Simulation summary

| compound | system | theory | remark | result |
|---|---|---|---|---|
| amorphous oxide with a metal composition of In:Ga:Zn = 1:1:4 | O atom (neighbours Ga at 1.85 Å (which has 4 O), Zn at 1.94 Å (4 O), In at 2.05 Å (2 O); 3.57 Å from the defect) at an O vacancy holding one H (charge 0; as H on metal; the missing O was bonded to 1 In and 2 Zn; nearest metals Zn at 1.8 Å, Zn at 1.9 Å, In at 2.5 Å, Zn at 2.8 Å and In at 3.0 Å) | HSE06 on r2SCAN geometries | a learned potential made the glass; this form is never the stable one in HSE06 | l = 0 component of the spin population in the atom's PAW augmentation sphere 0.006 electrons; p-orbital spin population in the atom's PAW sphere 0.099 electrons |
| amorphous In-Ga-Zn oxide (In:Ga:Zn = 1:1:2) | O atom (neighbours Ga at 1.87 Å (which has 4 O), Zn at 1.90 Å (3 O), In at 2.25 Å (6 O); 3.27 Å from the defect) at an O vacancy holding one H (charge 0; as H on metal; the missing O was bonded to 1 In, 1 Ga and 2 Zn; nearest metals In at 1.6 Å, Zn at 2.3 Å, Zn at 2.4 Å, Ga at 2.4 Å and Ga at 3.5 Å) | DFT-r2SCAN | a learned potential made the glass; this form is never the stable one in HSE06 | l = 0 component of the spin population in the atom's PAW augmentation sphere 0.003 electrons; p-orbital spin population in the atom's PAW sphere 0.059 electrons |
| amorphous oxide of Ga and Zn in the atomic ratio 2:1 | O atom (neighbours Ga at 1.84 Å (which has 4 O), Ga at 1.85 Å (3 O), Zn at 2.04 Å (4 O); 4.84 Å from the defect) at an O vacancy holding one H (charge 0; as H on metal; the missing O was bonded to 2 Ga and 1 Zn; nearest metals Ga at 1.6 Å, Zn at 1.8 Å, Ga at 3.0 Å, Zn at 3.3 Å and Ga at 3.4 Å) | HSE06 on r2SCAN geometries | a learned potential made the glass; this form is never the stable one in HSE06 | l = 0 component of the spin population in the atom's PAW augmentation sphere 0.005 electrons; p-orbital spin population in the atom's PAW sphere 0.072 electrons |
| amorphous InGaZnO4 with a low mass density of 5.24 g cm⁻³ | O atom (neighbours Ga at 1.82 Å (which has 4 O), In at 2.10 Å (4 O), In at 2.12 Å (5 O); 3.36 Å from the defect) at an O vacancy with one H 3.8 Å away (charge 0; as H on metal; the missing O was bonded to 1 In and 2 Zn; the metals nearest to the vacant site are Zn at 1.8 Å, In at 1.9 Å, Zn at 2.1 Å, Zn at 2.5 Å and Zn at 3.2 Å) | DFT-r2SCAN | a learned potential made the glass; this form is never the stable one in HSE06 | l = 0 component of the spin population in the atom's PAW augmentation sphere 0.006 electrons; p-orbital spin population in the atom's PAW sphere 0.056 electrons |
| amorphous oxide with a metal composition of In:Ga:Zn = 1:2:1 | In atom (neighbours O at 2.11, 2.19, 2.19, 2.26, 2.29 and 2.35 Å; nearest metal Ga at 3.12 Å; 4.2 Å from the defect) at an O vacancy with one H 3.7 Å away (charge 0; as H on metal; the missing O was bonded to 1 In and 2 Ga; the metals nearest to the vacant site are In at 1.7 Å, Ga at 1.8 Å, In at 2.7 Å, Ga at 2.8 Å and Ga at 3.2 Å) | HSE06 on r2SCAN geometries | a learned potential made the glass; it may ionize in a larger cell; this form is never the stable one in HSE06 | l = 0 component of the spin population in the atom's PAW augmentation sphere 0.005 electrons; p-orbital spin population in the atom's PAW sphere 0.002 electrons; d-projected spin population within the atomic PAW sphere 0.000 electrons |
| amorphous Ga2O3 | Ga atom (neighbours O at 1.84, 1.86, 1.87 and 1.87 Å; nearest metal Ga at 2.89 Å; 6.69 Å from the defect) at an O vacancy holding one H (charge 0; as H on metal; the missing O was bonded to 3 Ga; nearest metals Ga at 2.0 Å, Ga at 2.1 Å, Ga at 2.1 Å, Ga at 3.0 Å and Ga at 3.2 Å) | LAK on r2SCAN geometries | a learned potential made the glass; this form is never the stable one in HSE06 | l = 0 component of the spin population in the atom's PAW augmentation sphere 0.003 electrons; p-orbital spin population in the atom's PAW sphere 0.003 electrons; d-projected spin population within the atomic PAW sphere 0.001 electrons |
| amorphous Ga-Zn oxide (Ga:Zn = 1:1) | H atom (neighbours Ga at 1.56 Å (which has 3 O); nearest O at 2.40 and 2.72 Å) at an O vacancy with one H 3.2 Å away (charge 0; as H on metal; the missing O was bonded to 2 Ga and 1 Zn; the metals nearest to the vacant site are Ga at 1.6 Å, Zn at 1.7 Å, Zn at 2.6 Å, Ga at 3.1 Å and Ga at 3.2 Å) | HSE06 on r2SCAN geometries | a learned potential made the glass; this form is never the stable one in HSE06 | l = 0 component of the spin population in the atom's PAW augmentation sphere 0.013 electrons |
| amorphous oxide with a metal composition of In:Ga:Zn = 2:1:2 | In atom (neighbours O at 2.10, 2.10, 2.12 and 2.13 Å; nearest metal Zn at 2.77 Å; 2.32 Å from the defect) with the most spin in its sphere at an O vacancy holding one H (charge 0; as H on metal; the missing O was bonded to 2 In and 1 Zn; nearest metals Zn at 1.8 Å, In at 2.2 Å, In at 2.3 Å, Zn at 2.9 Å and Ga at 3.5 Å) | LAK on r2SCAN geometries | a learned potential made the glass; it may ionize in a larger cell; this form is never the stable one in HSE06 | l = 0 component of the spin population in the atom's PAW augmentation sphere 0.079 electrons; p-orbital spin population in the atom's PAW sphere 0.064 electrons; d-projected spin population within the atomic PAW sphere 0.012 electrons |
| amorphous oxide of In and Zn in the atomic ratio 1:1 | Zn atom (neighbours O at 1.87 and 1.91 Å; H at 1.66 Å; nearest metal Zn at 2.78 Å; 1.66 Å from the defect) at an O vacancy holding one H (charge 0; as H on metal; the missing O was bonded to 1 In and 2 Zn; nearest metals Zn at 1.8 Å, Zn at 1.9 Å, In at 2.7 Å, Zn at 3.2 Å and Zn at 3.7 Å) | HSE06 on r2SCAN geometries | a learned potential made the glass; this form is never the stable one in HSE06 | l = 0 component of the spin population in the atom's PAW augmentation sphere 0.001 electrons; p-orbital spin population in the atom's PAW sphere 0.014 electrons; d-projected spin population within the atomic PAW sphere 0.010 electrons |
| amorphous In-Ga-Zn oxide (In:Ga:Zn = 2:3:1) | In atom (neighbours O at 2.10, 2.11, 2.14, 2.16, 2.31 and 2.37 Å; nearest metal In at 2.99 Å; 4.02 Å from the defect) at an O vacancy with one H 3.3 Å away (charge 0; as H on metal; the missing O was bonded to 2 In, 1 Ga and 1 Zn; the metals nearest to the vacant site are In at 1.9 Å, In at 2.0 Å, In at 2.6 Å, In at 2.8 Å and Ga at 3.4 Å) | LAK on r2SCAN geometries | a learned potential made the glass; this form is never the stable one in HSE06 | l = 0 component of the spin population in the atom's PAW augmentation sphere 0.002 electrons; p-orbital spin population in the atom's PAW sphere 0.000 electrons; d-projected spin population within the atomic PAW sphere 0.000 electrons |
| amorphous oxide with a metal composition of In:Ga:Zn = 1:4:1 | In atom (neighbours O at 2.08, 2.11, 2.12, 2.16 and 2.16 Å; nearest metal Ga at 3.10 Å; 5.75 Å from the defect) at an O vacancy holding one H (charge 0; as H on metal; the missing O was bonded to 1 In, 1 Ga and 1 Zn; nearest metals In at 1.9 Å, Ga at 1.9 Å, Zn at 2.3 Å, Ga at 3.5 Å and Ga at 3.7 Å) | HSE06 on r2SCAN geometries | a learned potential made the glass; it may ionize in a larger cell; this form is never the stable one in HSE06 | l = 0 component of the spin population in the atom's PAW augmentation sphere 0.010 electrons; p-orbital spin population in the atom's PAW sphere 0.003 electrons; d-projected spin population within the atomic PAW sphere 0.000 electrons |
| amorphous Ga-Zn oxide (Ga:Zn = 1:5) | O atom (neighbours Zn at 1.86 Å (which has 2 O), Zn at 1.92 Å (4 O), Zn at 1.92 Å (4 O); 3.04 Å from the defect) at an O vacancy holding one H (charge 0; as H on metal; the missing O was bonded to 1 Ga and 3 Zn; nearest metals Zn at 1.6 Å, Ga at 1.9 Å, Zn at 2.3 Å, Zn at 2.3 Å and Ga at 3.2 Å) | HSE06 on r2SCAN geometries | a learned potential made the glass; it may ionize in a larger cell; this form is never the stable one in HSE06 | l = 0 component of the spin population in the atom's PAW augmentation sphere 0.006 electrons; p-orbital spin population in the atom's PAW sphere 0.037 electrons |
| amorphous oxide with a metal composition of In:Ga:Zn = 4:2:3 | In atom (neighbours O at 2.04, 2.10 and 2.12 Å; nearest metal Ga at 3.12 Å; 1.94 Å from the defect) with the most spin in its sphere at an O vacancy holding one H (charge 0; as H on metal; the missing O was bonded to 2 In and 2 Zn; nearest metals In at 1.9 Å, Zn at 2.2 Å, In at 2.3 Å, Zn at 2.3 Å and In at 3.3 Å) | LAK on r2SCAN geometries | a learned potential made the glass; this form is never the stable one in HSE06 | l = 0 component of the spin population in the atom's PAW augmentation sphere 0.120 electrons; p-orbital spin population in the atom's PAW sphere 0.093 electrons; d-projected spin population within the atomic PAW sphere 0.000 electrons |
| amorphous oxide with a metal composition of In:Ga:Zn = 5:1:6 | Zn atom (neighbours O at 1.90, 1.98 and 2.00 Å; nearest metal Zn at 2.80 Å; 1.89 Å from the defect) with the most spin in its sphere at an O vacancy with one H 2.7 Å away (charge 0; as H on metal; the missing O was bonded to 1 In and 3 Zn; the metals nearest to the vacant site are Zn at 1.9 Å, Zn at 2.0 Å, In at 2.2 Å, Zn at 2.2 Å and Zn at 3.1 Å) | DFT-r2SCAN | a learned potential made the glass; it may ionize in a larger cell; this form is never the stable one in HSE06 | l = 0 component of the spin population in the atom's PAW augmentation sphere 0.054 electrons; p-orbital spin population in the atom's PAW sphere 0.042 electrons; d-projected spin population within the atomic PAW sphere 0.006 electrons |
| amorphous oxide with a metal composition of In:Ga:Zn = 2:1:3 | H atom (neighbours Zn at 1.65 Å (which has 3 O), Ga at 1.77 Å (4 O); nearest O at 2.52 and 2.54 Å) at an O vacancy with one H 3.5 Å away (charge 0; as H on metal; the missing O was bonded to 1 Ga and 3 Zn; the metals nearest to the vacant site are Zn at 1.6 Å, Zn at 2.0 Å, Zn at 2.0 Å, Zn at 2.2 Å and Zn at 3.2 Å) | DFT-r2SCAN | a learned potential made the glass; this form is never the stable one in HSE06 | l = 0 component of the spin population in the atom's PAW augmentation sphere 0.001 electrons |
| amorphous oxide with a metal composition of In:Ga:Zn = 1:3:2 | In atom (neighbours O at 2.07, 2.13, 2.16, 2.17 and 2.22 Å; nearest metal Ga at 2.97 Å; 5.39 Å from the defect) at an O vacancy with one H 3.9 Å away (charge 0; as H on metal; the missing O was bonded to 2 Ga and 1 Zn; the metals nearest to the vacant site are Zn at 1.4 Å, Ga at 1.9 Å, Ga at 2.3 Å, Zn at 3.1 Å and Zn at 3.7 Å) | DFT-r2SCAN | a learned potential made the glass; this form is never the stable one in HSE06 | l = 0 component of the spin population in the atom's PAW augmentation sphere 0.001 electrons; p-orbital spin population in the atom's PAW sphere 0.001 electrons; d-projected spin population within the atomic PAW sphere 0.001 electrons |
| amorphous Ga-Zn oxide (Ga:Zn = 5:1) | Ga atom (neighbours O at 1.80, 1.83, 1.86 and 1.87 Å; nearest metal Ga at 3.04 Å; 3.36 Å from the defect) at an O vacancy holding one H (charge 0; as H on metal; the missing O was bonded to 2 Ga and 1 Zn; nearest metals Ga at 1.6 Å, Zn at 2.1 Å, Ga at 2.8 Å, Ga at 3.1 Å and Ga at 3.2 Å) | LAK on r2SCAN geometries | a learned potential made the glass; this form is never the stable one in HSE06 | l = 0 component of the spin population in the atom's PAW augmentation sphere 0.005 electrons; p-orbital spin population in the atom's PAW sphere 0.005 electrons; d-projected spin population within the atomic PAW sphere 0.001 electrons |
| amorphous oxide of In and Zn in the atomic ratio 1:5 | Zn atom (neighbours O at 1.94, 1.95 and 2.04 Å; nearest metal Zn at 2.76 Å; 1.85 Å from the defect) with the most spin in its sphere at an O vacancy with one H 2.0 Å away (charge 0; as H on metal; the missing O was bonded to 4 Zn; the metals nearest to the vacant site are Zn at 1.9 Å, Zn at 1.9 Å, Zn at 2.3 Å, Zn at 2.4 Å and Zn at 3.4 Å) | LAK on r2SCAN geometries | a learned potential made the glass; it may ionize in a larger cell; this form is never the stable one in HSE06 | l = 0 component of the spin population in the atom's PAW augmentation sphere 0.055 electrons; p-orbital spin population in the atom's PAW sphere 0.052 electrons; d-projected spin population within the atomic PAW sphere 0.001 electrons |
| amorphous In-Ga-Zn oxide (In:Ga:Zn = 1:3:6) | O atom (neighbours Zn at 1.90 Å (which has 2 O), In at 2.07 Å (5 O), In at 2.13 Å (5 O); 3.03 Å from the defect) at an O vacancy holding one H (charge 0; as H on metal; the missing O was bonded to 1 Ga and 3 Zn; nearest metals Zn at 1.5 Å, Zn at 1.9 Å, Zn at 2.3 Å, Ga at 2.5 Å and In at 3.6 Å) | DFT-r2SCAN | a learned potential made the glass; it may ionize in a larger cell; this form is never the stable one in HSE06 | l = 0 component of the spin population in the atom's PAW augmentation sphere 0.006 electrons; p-orbital spin population in the atom's PAW sphere 0.039 electrons |
| amorphous oxide with a metal composition of In:Ga:Zn = 4:1:1 | In atom (neighbours O at 2.02, 2.03, 2.03 and 2.14 Å; nearest metal In at 3.35 Å; 3.93 Å from the defect) at an O vacancy holding one H (charge 0; as H on metal; the missing O was bonded to 3 In; nearest metals Ga at 2.0 Å, In at 2.3 Å, In at 2.3 Å, In at 2.6 Å and In at 3.7 Å) | LAK on r2SCAN geometries | a learned potential made the glass; the structure isn't a minimum in HSE06; it may ionize in a larger cell; this form is never the stable one in HSE06 | l = 0 component of the spin population in the atom's PAW augmentation sphere 0.003 electrons; p-orbital spin population in the atom's PAW sphere 0.005 electrons; d-projected spin population within the atomic PAW sphere 0.001 electrons |
| amorphous In-Ga oxide (In:Ga = 1:2) | O atom (neighbours Ga at 1.83 Å (which has 4 O), Ga at 1.84 Å (4 O), In at 2.46 Å (6 O); 2.91 Å from the defect) at an O vacancy (charge +1; the missing O was bonded to 3 Ga; nearest metals Ga at 1.6 Å, Ga at 1.8 Å, Ga at 2.1 Å, In at 3.1 Å and Ga at 3.6 Å) | LAK on r2SCAN geometries | a learned potential made the glass; it may ionize in a larger cell; this form is never the stable one in HSE06 | l = 0 component of the spin population in the atom's PAW augmentation sphere 0.007 electrons; p-orbital spin population in the atom's PAW sphere 0.057 electrons |